First-principles data

Crystal	System	Method	Remark	Result
the reaction MoCl* → Mo* + Cl* on Si-terminated hexagonal MoSi2(10-11)	-	optB88-vdW//rev-vdW-DF2	the same calculation in rev-vdW-DF2 missed its lab check	transition-state energy relative to the adsorbed reactant 1.32 eV
Mo(C2H5)F2* fragmentation step giving MoF2* + C2H5* on an Mo(110) slab	-	r2SCAN+rVV10//rev-vdW-DF2	the same calculation in rev-vdW-DF2 missed its lab check	transition-state energy relative to the adsorbed reactant 0.35 eV
dissociation of adsorbed cyclo[C(CHCH3)CHCH(O)CHCH] into cyclo[C(CCH3)CHCH(O)CHCH]* and H* on Ru(10-11)	-	r2SCAN+rVV10//rev-vdW-DF2	the same calculation in rev-vdW-DF2 missed its lab check	transition-state energy relative to the adsorbed reactant 0.43 eV
O–Si bond scission of SiO* to O* + Si* over Rh(111)	-	r2SCAN+rVV10//rev-vdW-DF2	the same calculation in rev-vdW-DF2 missed its lab check; the slab's lower magnetic state isn't used	transition-state energy relative to the adsorbed reactant 1.13 eV; apparent activation energy relative to the gas-phase reactant -2.26 eV
bond-breaking step that turns adsorbed CHOH into adsorbed COH plus hydrogen adatom on Ni/Si-terminated NiSi(111)	-	r2SCAN+rVV10//rev-vdW-DF2	the same calculation in rev-vdW-DF2 missed its lab check	transition-state energy relative to the adsorbed reactant 1.13 eV
reaction Hhfac* → hfac* + H* on Ir(111)	Hhfac: hexafluoroacetylacetone (enol), hfac: hexafluoroacetylacetonate	optB88-vdW//rev-vdW-DF2	the same calculation in rev-vdW-DF2 missed its lab check	transition-state energy relative to the adsorbed reactant 0.69 eV; apparent activation energy relative to the gas-phase reactant -1.04 eV
*CNH → *CN + *H on TaSi2(10-12) (Si-terminated)	-	rev-vdW-DF2	this method missed its lab check; the surface itself rearranges; the barrier may be far too high, as the path may not begin at the reactant's lowest pose	transition-state energy relative to the adsorbed reactant 1.34 eV
surface reaction Al(N(CH3)2)2F(ads) → Al(N(CH3)2)F(ads) + N(CH3)2(ads) on Al3Ta(110) with Al termination	-	RPBE//rev-vdW-DF2	-	transition-state energy relative to the adsorbed reactant 0.99 eV; apparent activation energy relative to the gas-phase reactant -0.66 eV